Computed values

formula; system; method; remark; result
α-cristobalite SiO2 cut along the (101) plane and hydroxylated to 4.9 Q³ Si–OH groups per nm²; etch step (*O)SiF3 + HF(g) + NH3(g) → *OH + NH3(g) + SiF4(g) (HF breaking the last Si-O back bond, with NH3 as the proton's relay), supercell cross-section 1.63 nm²; HSE06-D3(BJ)//r²SCAN+rVV10; not checked against measurements; "relative energy of the separated products (separated reactants = 0) 0.12 eV; reaction energy from separated reactants to separated products at the most favorable site found 0.05 eV; reaction energy ΔEr (free reactants to adsorbed products, desorption excluded) -1.01 eV; E_des (both gaseous products together) 1.12 eV"
Si(111), with one F on each top Si atom; "etch step (*Si)2SiF2 + Br(g) → (*Si)SiBrF2 + *Si• (Br• breaking the Si-Si back bond; once the site has reacted with 1 F2), 1.15 nm² cell"; HSE06-D3(BJ)//r²SCAN+rVV10; "not checked against measurements; an adsorbed atom starts beneath the surface; the path was followed in a higher electronic state; without the halogen atom's spin-orbit coupling"; reaction energy from the separated reactants to the product -1.64 eV
the reaction cyclo[CH(SiH)CHCHCHCH]* → (Cp)* + SiH* on Si/Ti-terminated Ti5Si3(0001); -; rev-vdW-DF2; "not checked against measurements; the program warned about an electronic state"; reaction energy for separately adsorbed reactants and products -1.15 eV
surface reaction SiI2OCH(CH3)2(ads) → SiIOCH(CH3)2(ads) + I(ads) on C49-TiSi2(021) with Si termination (lattice parameters a < c < b); -; RPBE//rev-vdW-DF2; not checked against measurements; reaction energy for separately adsorbed reactants and products -0.70 eV
elementary step N2O* → NO* + N* on CO-covered Rh(111) with 9.9 preadsorbed CO per nm²; cell cross-section 1.01 nm^2; r²SCAN+rVV10//rev-vdW-DF2; "not checked against measurements; the slab's lower magnetic state isn't used"; reaction energy for separately adsorbed reactants and products -0.85 eV
dissociation of adsorbed SiHCl3 into SiHCl2* and Cl* on Si-terminated MoSi2(112) (tetragonal phase) bearing 4.0 N(CH3)2 per nm²; cell cross-section 1.24 nm^2; optB88-vdW//rev-vdW-DF2; not checked against measurements; reaction energy for separately adsorbed reactants and products -0.47 eV
surface reaction cyclo[C(CH3)CH2CH2CH2CH2]* -> cyclo[C(CH3)CH2CH2CH2CH]* + H* on the (110) face of D0₂₃ ZrAl3, Al-terminated; -; RPBE//rev-vdW-DF2; not checked against measurements; reaction energy for separately adsorbed reactants and products 0.17 eV
CH3CH2CHC(ads) → CH3CHCHC(ads) + H(ads) on Al/Cu-terminated θ-CuAl2(101); -; rev-vdW-DF2; not checked against measurements; reaction energy for separately adsorbed reactants and products 0.30 eV
loss of one O atom from adsorbed CHC(O)CCHO to the Ir(100) surface, leaving CHCC(CH)O* and O*; -; optB88-vdW//rev-vdW-DF2; not checked against measurements; reaction energy for separately adsorbed reactants and products 0.19 eV
bare Ge(100) with asymmetric dimers in a p(2×2) arrangement; reaction MoO2Cl2 → MoO2Cl* + Cl* (dissociative adsorption), periodic surface cell, 1.28 nm²; rev-vdW-DF2//r²SCAN+rVV10; "not checked against measurements; its electronic state is in doubt"; reaction energy relative to the separated reactants -1.56 eV
the reaction H2* → 2 H* on Ni-terminated δ-Ni2Si(100) (axes b < a < c) precovered with 2.9 PF3 per nm²; 1.05 nm² cell; RPBE//rev-vdW-DF2; not checked against measurements; reaction energy for separately adsorbed reactants and products -0.10 eV
the reaction CHCN* → CH* + CN* on Al/Cu-terminated η2-CuAl(001) (axes b < c < a); -; optB88-vdW//rev-vdW-DF2; not checked against measurements; reaction energy for separately adsorbed reactants and products 0.61 eV
elementary step CH3OH* → CH2OH* + H* on CH2CHCHCH2-covered Ru(0001) with 2.0 preadsorbed CH2CHCHCH2 per nm²; cell cross-section 1.02 nm^2; RPBE//rev-vdW-DF2; not checked against measurements; reaction energy for separately adsorbed reactants and products 0.06 eV
Si0.5Ge0.5(100)-(2×1), with one H on each dimer atom; etch step (*Ge)2(*SiH)Ge• + FNO(g) → (*Ge)2(*SiH)GeF + NO(g) (the dangling bond taking F from FNO), 1.22 nm² cell; HSE06-D3(BJ)//r²SCAN+rVV10; "not checked against measurements; one random arrangement of the alloy"; reaction energy ΔEr (free reactants to adsorbed products, desorption excluded) -2.23 eV
elementary step *NH → *H + *N on the Al-terminated (10-11) surface of Ni2Al3; -; RPBE//rev-vdW-DF2; not checked against measurements; reaction energy for separately adsorbed reactants and products -0.38 eV
the reaction SiI3OCH3* → SiI2OCH3* + I* on Si-terminated HfSi(210) (axes b < c < a); -; r²SCAN+rVV10//rev-vdW-DF2; "not checked against measurements; an adsorbate has partly split"; reaction energy for separately adsorbed reactants and products -1.05 eV
SiCl2N(CH3)2* dissociation to SiClN(CH3)2* + Cl* on the CoSi2(110) surface exposing both Co and Si; -; optB88-vdW//rev-vdW-DF2; not checked against measurements; reaction energy for separately adsorbed reactants and products 0.23 eV
scission of surface-bound W(CH3)Cl5 into surface-bound WCl5 and CH3 on W(110); -; rev-vdW-DF2; this method puts whole depositions too far uphill; reaction energy for separately adsorbed reactants and products -3.31 eV
the reaction SiH3CH3* → SiH2CH3* + H* on Si-terminated NbSi2(10-12) precovered with 13.7 Si per nm²; 1.53 nm² cell; optB88-vdW//rev-vdW-DF2; "not checked against measurements; the layer has a lower arrangement that the search missed"; reaction energy for separately adsorbed reactants and products -0.89 eV
decomposition of Al(Me-amd)(CH3)* to Al(CH3)* + Me-amd* on the Al-terminated (100) face of NiAl; Me-amd: N,N'-dimethylacetamidinate; optB88-vdW//rev-vdW-DF2; this method puts whole depositions too far uphill; reaction energy for separately adsorbed reactants and products -0.20 eV
reaction NH3* + Cl* → NH2* + HCl* on the Al/Ru-terminated RuAl(110) surface; -; rev-vdW-DF2; not checked against measurements; reaction energy for separately adsorbed reactants and products 1.44 eV
bare bixbyite Y2O3(111); "etch step *OH + *OH → *O + H2O(g) (H2O forming from OH and a neighbouring OH; once the site has reacted with 2 HCl), 1.94 nm² cell"; HSE06-D3(BJ)//r²SCAN+rVV10; "not checked against measurements; the initial surface may have a lower form"; "ΔE for the reaction giving separated products 3.43 eV; energy of reaction to the adsorbed products, before desorption 2.13 eV"
elementary step N2H4* → NH2NH* + H* on (CH3)3CN-covered Mo(321) with 3.0 preadsorbed (CH3)3CN per nm²; cell cross-section 1.67 nm^2; RPBE//rev-vdW-DF2; "not checked against measurements; the layer rearranges into a lower form than its reference; the layer has a lower arrangement that the search missed; the search may have missed a lower arrangement of the layer"; reaction energy for separately adsorbed reactants and products -0.96 eV
a-Si:H (10% H, H12Si108 cell); reaction Si-H + CH3OH → Si-OCH3 + H2 of one molecule with one Si-H bond, a single Si–H bond, 1.49 Å, chosen for a low product, whose attacked Si has 1 H and 3 Si nearest neighbours and whose leaving H has 1 Si; rev-vdW-DF2 on r²SCAN+rVV10 geometries; "the same calculation in r2SCAN+rVV10 missed its lab check on reaction energies; a learned potential made the glass; some cells of the glass have a lower form"; energy of reaction (referenced to the free gas and pristine glass, with the byproduct desorbed to the gas phase, negative when favorable) -0.79 eV
*Mo(NH3)(PF3)3 → *Mo(PF3)3 + *NH3 on β-Mo2N(001) (Mo/N-terminated); -; optB88-vdW//rev-vdW-DF2; "this method puts whole depositions too far uphill; the program warned about an electronic state"; reaction energy for separately adsorbed reactants and products -0.40 eV
reaction Hf(N(CH3)2)2CpN* → Hf(N(CH3)2)2(Cp)* + N* on Hf/N-terminated HfN(100); -; rev-vdW-DF2; this method puts whole depositions too far uphill; reaction energy for separately adsorbed reactants and products 2.00 eV
reaction SiH2Cl2* → SiHCl2* + H* on Ru/Si-terminated CsCl-type RuSi(110) with 6.2 CO per nm² preadsorbed; cell cross-section 0.97 nm^2; r²SCAN+rVV10//rev-vdW-DF2; not checked against measurements; reaction energy for separately adsorbed reactants and products -0.45 eV
dissociation of adsorbed N2 into 2 N adatoms on the Si-terminated Mo5Si3(110) surface; -; rev-vdW-DF2; not checked against measurements; reaction energy for separately adsorbed reactants and products -1.48 eV
reaction SiH2I2* → SiHI2* + H* on Si-terminated MnP-type RhSi(011) (axes b < a < c) precovered with 4.4 PF3 per nm²; cell cross-section 1.58 nm^2; rev-vdW-DF2; not checked against measurements; reaction energy for separately adsorbed reactants and products -0.16 eV
bare diamond(100), with symmetric dimers (2×1); etch step O3(g) → O (on 1 C) + O2 (on 1 C) (O3 breaking its O-O bond), 1.01 nm² cell; r²SCAN+rVV10; "not checked against measurements; its electronic state is in doubt; r2SCAN+rVV10's magnetism here may be an artefact"; reaction energy from the separated reactants to the product -4.75 eV
reaction Co(tmeda)Cl2* + Si(CH3)3* → Co(tmeda)Cl* + SiCl(CH3)3* on Co(0001); tmeda: tetramethylethylenediamine; optB88-vdW//rev-vdW-DF2; "this method puts whole depositions too far uphill; a bond is so stretched that an adsorbate may be little more than its pieces; a pose with a barely broken bond is lower"; reaction energy for separately adsorbed reactants and products 0.64 eV
bare InN(0001)-2×2 surface with In adatoms; "reaction CH4(g) → CH3* + H* (dissociative adsorption; CH3 goes to the In rest atom and H to the In adatom) at an adatom and the nearest rest atom (bare In and bare In), periodic surface cell, 1.30 nm²"; RPBE//r²SCAN+rVV10; "not checked against measurements; its electronic state is in doubt; the path was followed in a higher electronic state"; reaction energy relative to the separated reactants 0.30 eV